Calculated properties

Formula, Symmetry, System, Method, Remark, Result
one Fe atom on free-standing monolayer 1H-MoTe2 with O in place of one Te of the upper face, -, "where it lands from above, in a periodic sheet of 63 atoms", r2SCAN+rVV10, -, highest occupied molecular orbital (HOMO) energy with respect to the vacuum on the atom's side of the sheet -4.31 eV; LUMO energy referenced to vacuum at the atom-bearing face -3.98 eV
monoclinic InGaZnO4 (indium gallium zinc oxide), No. 10, "tungsten–vacancy defect pair (W_In–Va_Ga), Ga and Zn ordered in rows, charge +1, spin 1/2, on the In site with 6 O at a mean 2.19 Å, about C1 symmetry, nucleus: In with 6 O at 2.14 to 2.21 Å, 4.85 Å from the atom with the most spin", DD-PBE0 on HSE06 geometries, not fully relaxed; the isotropic part lacks core polarization, indium-115 isotropic HFC constant -1.38 MHz; ¹¹⁵In anisotropic HF coupling A_aniso (A∥ = A_iso + 2A_aniso) 0.13 MHz
gas-phase dissociation SnCl4(NHMe2) → SnCl3(NHMe2) + Cl, -, -, r2SCAN-D4//ωB97X-D3(BJ), not checked against measurements, BDE(0 K) 3.30 eV
an isolated pair of neutral Sc and Ti atoms, -, "lowest electronic state found, classical scattering by the repulsive part of the potential, by centre-of-mass energy", scalar-relativistic CCSD(T), not checked against measurements, transport cross section at 100 eV 3.24 Å²; transport cross section at 300 eV 1.89 Å²; transport cross section at 1000 eV 0.971 Å²; transport cross section at 3000 eV 0.452 Å²
a-In-Ga-O (cation ratio In:Ga = 1:1), -, "O atom (bonded to 2 In and 1 Ga; to 3 In and 1 Ga without the defect; 2.29 Å from the defect) at an O vacancy (charge 0; the missing O was bonded to 1 In and 2 Ga; nearest metals Ga at 1.7 Å, Ga at 1.7 Å, In at 2.5 Å, In at 2.9 Å and Ga at 3.2 Å)", DFT (r2SCAN), such values missed their lab check; a learned potential made the glass, ¹⁷O C_Q 4.97 MHz; asymmetry parameter of the nuclear quadrupole interaction 0.44
gas-phase dissociation MoOCl(NEtMe)⁻ → MoO(NEtMe) + Cl⁻, -, -, ωB97M-V//ωB97X-D3(BJ), not checked against measurements, reaction energy for dissociation at 0 K 2.29 eV
C2H6* → C2H5* + H* on the Si-terminated NbSi2(10-12) surface, -, -, optB88-vdW//rev-vdW-DF2, not checked against measurements, energy of reaction with all species adsorbed separately -0.32 eV
3C-SiC, -, "sodium substituting for carbon, charge +3, Na relaxed off the site", DFT (r2SCAN), -, off-centre shift of sodium relative to the lattice site 1.00 Å
gas-phase dissociative ionization e⁻ + GeH2(NMe3) → GeH(NMe3) + H⁺ + 2 e⁻, -, -, PBE0-D3(BJ)//ωB97X-D3(BJ), not checked against measurements, reaction threshold energy from thermochemistry at 0 K 16.53 eV
"SiO2 (amorphous, Si-CH3 coverage 4.1 nm⁻²)", -, "O atom (in a molecule with no bond to the surface; bonded to C and Si; one of 3 alike) of intact adsorbed SiPh(OMe)3, coverage 0.69 per nm²", r2SCAN on r2SCAN+rVV10 geometries, "one small patch, and a learned potential made the glass", "ground-state QTAIM charge of O -1.38 e; final-state Bader charge of O, including the core-hole charge -0.77 e; increase in the adsorbate's Bader electron population with the core hole (an overestimate of the charge transfer) 0.05; range (max − min) of O 1s shifts over like atoms in the initial-state approximation 0.11 eV"
gaseous PtS2, -, name: platinum disulfide, ωB97M-V//ωB97X-D3(BJ), spin-contaminated, S 3p component of the MO hosting the attached electron after geometry relaxation of the anion 72 %; Pt 5d component of the MO hosting the attached electron after geometry relaxation of the anion 27 %; root-mean-square orbital radius r_rms of the excess electron (relaxed anion) 1.9 Å
intermediate in the aqueous cleavage of the Si-O bond of Si(OH)3-OHf(OH)3 (a cluster model of a silicate of Hf) by F⁻, -, "3 further explicit waters, etchant at 1 mol/L, associative path; at this point: adduct", B3LYP-D4/C-PCM, -, Si(central)–O(leaving) bond length 1.829 Å; Si–F bond distance (new bond) 1.720 Å; angle subtended at the central atom by the added group and the leaving group 177 deg
orthorhombic Y-Au compound YAu3, No. 59, "r2SCAN structure, axes a < c < b", PBEsol + Boltzmann transport with a constant relaxation time, the same calculation in r2SCAN missed its lab check on Hall coefficients for a constant mean free path; the mean Hall coefficient's sign depends on the scattering that is assumed, weak-field ordinary Hall coefficient at 295 K with the magnetic field along the a axis -3.33 ×10⁻¹⁰ m³/C; ordinary Hall coefficient for B ∥ b and ωcτ ≪ 1 at 295 K (RH < 0 for electrons) -2.92 ×10⁻¹⁰ m³/C; low-field ordinary Hall coefficient RH at 295 K for B ∥ c 0.709 ×10⁻¹⁰ m³/C; direction-averaged ordinary low-field Hall coefficient RH at 295 K (negative for electrons) -1.85 ×10⁻¹⁰ m³/C
cubic Ru, No. 225, Rh_Ru at the (111) CTB, RPBE on r2SCAN geometries, not checked against measurements, "segregation energy at the site closest to the fault plane (negative = bound) 0.143 eV; E_seg at the most stable site near the fault, negative for binding -0.023 eV"
SiH2(NEt2)2 adsorbed on bare bixbyite Y2O3(111), -, "coverage 0.52 per nm², intact", r2SCAN+rVV10, not checked against measurements, E_ads (negative for stable adsorption) -2.38 eV
reaction Zr(N(CH3)2)* → Zr* + N(CH3)2* on Si-terminated ZrSi2(021) (axes c < a < b), -, -, harmonic transition-state theory on rev-vdW-DF2, "this method missed its lab check on barriers; the barrier may be too low, as DFT didn't follow the whole path", "log10(kf/s⁻¹) at 200 °C -3.4; log10(kf/s⁻¹) at 300 °C -0.8; log10(kf/s⁻¹) at 400 °C 1.0; log10 of the reverse rate constant in s⁻¹ at 300 °C, per site at unit coverages 1.9"